First-principles data

InAgSO [#10] / AM05 (remark: doubtful: it includes the strain energy of another functional's geometry) / ΔE_mix vs. R3̄m AgInO₂ and R3̄m AgInS₂: 111.5 meV per atom